gaseous S(NHMe)(NEtMe)⁻, doublet, in loosely held pieces, anion of: (ethylmethylamido)(methylamido)sulfur by ωB97X-D3(BJ) (remark: the ion is at best metastable) -> Hirshfeld charge of the sulfur atom -0.51 e, Hirshfeld ρ_s(S) 0.00